Q: What does r2SCAN meta-GGA give for hydrogen interstitial (H_i) in amorphous Ga-Zn oxide with Ga:Zn = 1:5 (q = -1, hydroxyl site: O coordinated by Zn (1.93 Å), Zn (1.95 Å), next O 1.83 Å away from H) (remark: a learned potential made the glass; this method's wavenumbers just missed their lab check)?
A: The harmonic O-H stretch wavenumber is 3406 cm-1, the O-H bond length is 0.980 Å and the Bader charge of H is 0.61 e.

Task: estimate the optB88-vdW//rev-vdW-DF2 result for the reaction Zn(C2H5)* + MoO2F2* → Zn(C2H5)F* + MoO2F* on Mo(110) (remark: this method puts whole depositions too far uphill).
Answer: reaction energy (each species adsorbed separately) 0.21 eV

Q: What does HSE06 hybrid DFT give for cubic LiRhAl2 (#225) (r2SCAN-relaxed structure)?
A: The product ρλ of resistivity and mean free path (constant mean free path) is 8.34 ×10⁻¹⁶ Ω m².

Task: estimate the PBEsol on r2SCAN+rVV10 geometries result for a shorted capacitor of tetragonal (P4mm) PbTiO3 (001) between Pt(001) electrodes (17 cation planes thick, ending in PbO, fcc Pt strained to fit the film, single domain, with Ba in place of all the outermost cations at its top interface, polarized toward the top interface) (remark: not checked against measurements; carriers spilled into the film in r2SCAN+rVV10, so barriers and fields reflect a pinned band edge, not the interface).
Answer: out-of-plane electric field in the film (negative if it opposes the polarization) -3.4 MV/cm

Task: estimate the ωB97M-V/C-PCM//B3LYP-D4 result for the Zr–N bond-breaking step in wet etching of surface-oxidized zirconium nitride by aqueous HF with H3O⁺ (ZrF3-NHZr(OH)3 cluster) (explicit solvation by 3 extra waters, 1 molar etchant in preassociated form, bond from metal to entering group formed first) (remark: this method missed its lab check; the metal has fewer neighbors than in many solids, so may react far more easily than its film; the metal may hold too few waters; ωB97M-V's barriers on metals are below measured ones; forms with a further bridge, which can be much lower, were left out).
Answer: Gibbs energy barrier at 25 °C (largest rise from the reactants or any minimum reached first) 66.3 kJ/mol and log10 of the Eyring rate per bond in s⁻¹ (25 °C, 1 mol/L of preassociated etchant) 1.2

Task: estimate the scalar-relativistic PBE0 result for the Li + Hg system (two neutral atoms in free space) (lowest potential curve found, separated-atom asymptote set to zero) (remark: not checked against measurements).
Answer: interaction energy (0.4 Å apart) 765.4 eV, interaction energy (0.45 Å apart) 551.6 eV, interaction energy (0.5 Å apart) 406.6 eV, interaction energy (0.6 Å apart) 234.7 eV, interaction energy (0.7 Å apart) 143.8 eV and interaction energy (0.8 Å apart) 91.33 eV

Task: estimate the optB88-vdW//r2SCAN+rVV10 result for the reaction Ru(EtCp)(NC4H4) → Ru(EtCp)* + NC4H4* (Ru(EtCp)(NC4H4) = (ethylcyclopentadienyl)(pyrrolyl)ruthenium) at a full inhibitor layer of (dimethylamino)trimethylsilane (bound by SiMe3(NMe2) → SiC5H14N* + ½ H2; 1.9 per nm²) on bare Ru(0001) surface (1.57 nm² periodic slab model) (remark: not checked against measurements; the inhibitors move aside, over an unknown barrier; the top may be a constrained point on the way into the layer).
Answer: transition-state energy (relative to the separated reactants) -0.52 eV and shift of the transition-state energy by the inhibitor (inhibited less uninhibited surface, each at its best site) 2.62 eV

Q: What does HSE06 hybrid DFT give for niobium substituting for molybdenum next to one hydrogen adatom in free-standing monolayer 2H-MoS2 (remark: the same atoms are lower as another defect; such sites, shapes and spins missed their lab check)?
A: The net spin moment (charge +1) is 1 μB, the distance from the Nb atom to its nearest neighbour, S (charge +1) is 2.42 Å, the Bader charge of the Nb atom (charge +1) is 1.69 e, the distance from the H atom to its nearest neighbour, S (charge +1) is 1.35 Å, the height of the H atom above the sheet's outer atomic plane (charge +1) is 1.27 Å and the Bader charge of the H atom (charge +1) is 0.10 e.

Task: estimate the DFT (PBEsol) result for interstitial H at the Σ9 (221)[1-10] symmetric tilt grain boundary in fluorite CoSi2 (solute concentration per unit boundary area: 0.79 nm⁻²) (remark: not checked against measurements).
Answer: segregation energy from the same sort of site in bulk CoSi2 (negative if bound) (most stable site) -0.67 eV

Q: What does scalar-relativistic Hartree-Fock give for the He + Tl system (two neutral atoms in free space) (lowest state identified, spin-unrestricted SCF) (remark: unlike r2SCAN's)?
A: The net number of unpaired spins (0.7 Å apart) is 3 and the net number of unpaired spins (0.8 Å apart) is 3.

Task: estimate the r2SCAN meta-GGA result for an O atom (bonded to 3 Ga; 3.06 Å from the defect) at an O vacancy (charge 0; the missing O was bonded to 3 Ga; nearest metals Ga at 1.4 Å, Ga at 1.6 Å, Ga at 2.1 Å, Ga at 3.0 Å and Ga at 3.4 Å) in amorphous Ga2O3 (remark: not checked against measurements; a learned potential made the glass; with the core hole its sign may differ).
Answer: initial-state O 1s binding-energy shift (relative to its element's mean in the defect-free film) 0.40 eV and initial-state O 1s binding-energy shift (relative to the same atom without the defect) -0.35 eV

Q: What does r2SCAN meta-GGA give for N (interstitial) at a grain boundary in RuAl (CsCl prototype, symmetric tilt, Σ5 (210)[001]) (solute concentration per unit boundary area: 0.84 nm⁻²) (remark: not checked against measurements)?
A: The segregation energy from the same sort of site in bulk RuAl (negative if bound) (most stable site) is -0.13 eV.

Task: estimate the r2SCAN+rVV10 result for the reaction B-N + H2 → B-H + H-N of one molecule with one B-N bond in non-crystalline SiBCN with 8 atom % H (represented by Si28B24N54C8H10) (B bonded to 1 N and 2 C is attacked and N bonded to 1 B and 2 Si leaves, its back bonds at 98° and 130° to the one 1.46 Å bond chosen for a low TS) (remark: barely checked against measurements; the glass is a bond-switching model; this glass's gap and easiest reactions may be those of defects; probably about 0.2 eV too low, to judge by coupled cluster on molecules; the attacked bond doesn't fully break).
Answer: transition-state energy (relative to the free gas and the empty glass) 0.99 eV and activation barrier (from the molecule's lowest state beside the bond) 1.15 eV

Task: estimate the rev-vdW-DF2 result for the band of the twist of SiH2 bonded to Ge and Si (mixed with the rock of SiH3 bonded to Si; wag of SiH2 bonded to Ge and Si; one mode per cell) at the reacting site after the step Si2H6(g) → Si2H5* + H* (at the two atoms of one dimer (bare Si and bare Ge)) on otherwise H-covered Si(001)-2×1 (2.4 nm² cell) (remark: the product may have lower forms).
Answer: harmonic wavenumber 639 cm-1

Q: What does B2GP-PLYP-D3(BJ)//ωB97X-D3(BJ) give for the gas-phase dissociation Sn(NEtMe)4 → Sn(NEtMe)3 + NEtMe (remark: not checked against measurements)?
A: The bond dissociation energy at 0 K is 2.43 eV.

Task: estimate the r2SCAN meta-GGA result for the N_O substitution in the Ru(0001)/amorphous SiO2/Ru(0001) sandwich containing 1.1 extra O per nm² (N = 10.5×10¹³ cm⁻², a-SiO2 site coordinated to 2 Si, 6.9 Å from the electrode's outermost plane at interface 1) (remark: one site in one model).
Answer: length of the N atom's shortest bond, to Si 1.63 Å

Task: estimate the r2SCAN meta-GGA result for AlN (wurtzite), Y content 33.3% of cation sites (film orientation (0001), -1% biaxial strain, single quasi-random Al32Y16N48 supercell, mono-domain) (remark: not checked against measurements).
Answer: piezoelectric constant e33 1.84 C/m², piezoelectric constant e31 -0.85 C/m², piezoelectric constant e15 -0.51 C/m² and piezoelectric constant e31,f of a clamped film -1.81 C/m²

Task: estimate the PBEsol + spin-orbit coupling + Landauer transport result for the Σ17 (530)[001] symmetric tilt grain boundary in CsCl-type IrAl (remark: the same calculation in r2SCAN missed its lab check on pure metals' clean boundaries).
Answer: specific resistance 9.64 fΩ m², mean electron reflection probability 74.9 % and Landauer conductance per area 0.07766 ×10¹⁵ S/m²

Q: What does DFT-LDA give for Y,Sc-codoped t-HfO2 (P42/nmc) with 3.12% Y and 3.12% Sc on the cation sublattice and 1.56% of O sites vacant for charge compensation (cell and ions relaxed to zero stress, single Hf30YScO63 SQS cell) (remark: the same calculation in r2SCAN+rVV10 missed its lab check; the tetragonal cell is distorted, and is tetragonal only on average)?
A: The mean static permittivity (at fixed strain) is 35.0, the lowest principal static permittivity (at fixed strain) is 20.6, the middle principal static permittivity (at fixed strain) is 36.6 and the highest principal static permittivity (at fixed strain) is 47.7.

Q: What does harmonic transition-state theory on RPBE//rev-vdW-DF2 give for the reaction Ir(Me-amd)(CO)* → Ir(CO)* + Me-amd* on Si-terminated IrSi(011) (axes b < a < c) (Me-amd: N,N'-dimethylacetamidinate)?
A: The log10 of the forward rate constant in s⁻¹ (200 °C) is 5.4, the log10 of the forward rate constant in s⁻¹ (300 °C) is 6.5, the log10 of the forward rate constant in s⁻¹ (400 °C) is 7.4 and the log10 of the backward rate constant in s⁻¹ (300 °C, per site at unit coverages) is 4.3.

Q: What does LAK on r2SCAN geometries give for an O atom (neighbours Zn at 1.96 Å (which has 5 O), Zn at 1.96 Å (4 O), In at 2.18 Å (6 O), In at 2.33 Å (5 O); 2.32 Å from the defect) at interstitial H (charge 0; as H on metal; nearest metals Zn at 1.7 Å, In at 2.1 Å, Zn at 2.6 Å, In at 2.8 Å and In at 3.0 Å) in In-Ga-Zn oxide (amorphous, 2:1:1 metal atomic ratio) (remark: a learned potential made the glass; the structure isn't a minimum in HSE06; this form is never the stable one in HSE06)?
A: The net s spin on the atom (in its PAW sphere) is 0.004 electrons and the net p spin on the atom (in its PAW sphere) is 0.141 electrons.

Q: What does r2SCAN+rVV10 give for the reaction Ru(tmm)(CO)3 → Ru(tmm)(CO)2* + CO (Ru(tmm)(CO)3 = tricarbonyl(trimethylenemethane)ruthenium) at a full inhibitor layer of trimethoxy(propyl)silane (bound by Si(nPr)(OMe)3 + H* → SiC5H13O2* + CH4O; 2.0 per nm²) on a-TiO2 with a surface OH coverage of 4.1 per nm² (1.46 nm² periodic slab model) (remark: one patch of a glass that a learned potential made)?
A: The Bader charge of the reacting O atom at the transition state is -1.09 e, the Bader charge of the reacting Ru atom at the transition state is 0.86 e and the Bader charge of the reacting C atom at the transition state is 1.21 e.

Q: What does scalar-relativistic LDA give for the Cr + Cu system (two neutral atoms in free space) (lowest potential curve found, separated-atom asymptote set to zero) (remark: not checked against measurements)?
A: The interaction energy (0.25 Å apart) is 7542.2 eV, the interaction energy (0.3 Å apart) is 4862.8 eV, the interaction energy (0.35 Å apart) is 3312.1 eV, the interaction energy (0.4 Å apart) is 2354.7 eV, the interaction energy (0.45 Å apart) is 1638.8 eV and the interaction energy (0.5 Å apart) is 1144.5 eV.

Task: estimate the transition-state theory on rev-vdW-DF2//r2SCAN+rVV10 result for the reaction Ru(tmm)(CO)3 → Ru(tmm)(CO)2* + CO (Ru(tmm)(CO)3 = tricarbonyl(trimethylenemethane)ruthenium) at a full inhibitor layer of acetic acid (bound by AcOH + OH* → C2H3O2* + H2O; 5.6 per nm²) on Cu2O(100) with 5.6 bridging OH per nm² (a model of copper's native oxide) (1.43 nm² cell, gas at 10 Pa) (remark: not checked against measurements; a surface atom is drawn up, over an unknown barrier; from a constrained structure, not a true saddle; its electronic state is in doubt; with estimated vibrations).
Answer: log10 of the rate constant of the reaction from the adsorbed state in s⁻¹ (250 °C) -29.4

Q: What does optB88-vdW//rev-vdW-DF2 give for CH3NH adsorbed on the Si-terminated HfSi(210) surface (b < c < a) (remark: the same calculation in rev-vdW-DF2 missed its lab check)?
A: The formation energy (against CH4(g), NH3(g) and H2(g)) is 0.10 eV.

Q: What does r2SCAN meta-GGA give for an O atom (bonded to 1 In and 2 Ga; 2.76 Å from the defect) at interstitial H (charge -1; as H on metal; nearest metals In at 1.9 Å, In at 2.0 Å, In at 2.8 Å, In at 3.1 Å and In at 3.4 Å) in In-Ga-Zn oxide (amorphous, 2:2:1 metal atomic ratio) (remark: such values missed their lab check; a learned potential made the glass; usually not the lowest form at this charge)?
A: The quadrupole coupling C_Q of ¹⁷O is 4.86 MHz and the field-gradient asymmetry η is 0.18.

Q: What does r2SCAN+rVV10 give for the etch step NF3(g) → F (on 1 W) + NF2 (on 1 W) (NF3 breaking its N-F bond) on bare W(110) surface (in-plane supercell area: 1.13 nm2) (remark: not checked against measurements)?
A: The activation barrier (from the adsorbed state) is 0.02 eV, the transition-state energy (relative to the separated reactants) is -0.51 eV, the reverse barrier is 3.66 eV and the overall barrier (largest rise from any state to a later one) is 0.02 eV.

Q: What does r2SCAN with HSE06 band edges give for an interstitial Ni atom in C40 MoSi2 (remark: a lower state may be missing; this method missed its lab check)?
A: The only stable charge is 0.00 e.

Q: What does DFT-LDA give for Co-doped monoclinic ZrO2 (P21/c) with Co on 6.25% of cation sites and charge-compensating vacancies on 3.12% of O sites (cell and ions relaxed to zero stress, single Zr30Co2O62 SQS cell) (remark: not checked against measurements)?
A: The calculated band gap (counting any defect levels) is 0.48 eV.

Q: What does CCSD(T)//ωB97X-D3(BJ) give for the gas-phase ion-pair formation e⁻ + ClF4 → ClF3⁺ + F⁻ + e⁻ (remark: not checked against measurements)?
A: The thermochemical threshold energy at 0 K is 9.58 eV.

Q: What does r2SCAN-D4//ωB97X-D3(BJ) give for gaseous YOF (name: fluorooxoyttrium) (remark: not checked against measurements)?
A: The vertical ionization energy is 8.99 eV, the adiabatic ionization energy is 8.46 eV, the vertical electron affinity is 1.14 eV, the adiabatic electron affinity is 1.21 eV and the anion vertical detachment energy is 1.26 eV.

Q: What does r2SCAN on HSE06 geometries give for a N–H defect pair (N_O–H_i) in argutite (GeO2) (charge +1, spin 1/2, about Cs symmetry, nucleus: Ge with 5 O at 1.82 to 2.05 Å and 1 N at 1.90 Å, 1.9 Å from the atom with the most spin, mean of 2 alike)?
A: The quadrupole coupling eQVzz/h of ⁷³Ge is 39.3 MHz and the net spin on the atom (in its Voronoi cell) is -0.009 electrons.